Calculated properties

A surface O atom (bonded to Hf, and to Hf of the adsorbate; 0.7 Å above the adsorbate-free surface's top heavy atom) beside the adsorbed product of the step O-H* + (O)2HfCl2* → (O)3HfCl* + HCl (earlier: HfCl4 binds at O-H and loses Cl as HCl, then the grafted group loses Cl as HCl to another O-H) on surface-hydroxylated m-HfO2(001) (7.6 OH_br/nm²) (coverage 0.95 per nm²) was studied in r²SCAN on r²SCAN+rVV10 geometries (remark: the product may have lower forms), where its Bader charge of O (ground state) equals -1.22 e and its Bader charge of O (with the core hole, counting its charge) equals -0.73 e.
An O atom (in C2H6GaO3; bonded to O and Ga, and to Ga of the surface) of the adsorbed product of the step O-GaMe2* + O3 → O-GaMe(OOOMe)* (earlier: GaMe3 binds at O-H and loses Me as CH4) on OH-covered β-Ga2O3(010) (terminal hydroxyl density 5.8 nm⁻², bridging hydroxyl density 5.8 nm⁻²) (coverage 0.73 per nm²) was studied in r²SCAN on r²SCAN+rVV10 geometries (remark: the product may have lower forms), where its Bader charge of O (ground state) equals -0.68 e, its Bader charge of O (with the core hole, counting its charge) equals -0.42 e and its adsorbate's gain of Bader electrons with the core hole (which overstates the charge transfer) equals 0.24.